Calculated properties

## PdCo4 (C2/m)
DFT (PBEsol) results
density of electronic states g(E) within roughly 0.2 eV on either side of the Fermi level: 1.025 states/eV per atom
spin polarisation in the vicinity of the Fermi level: -72.08 %
highest spin moment of any atom: 1.705 μ_B

## SrAuS2 (#12)
SCAN results
calculated energy gap: 0.9 eV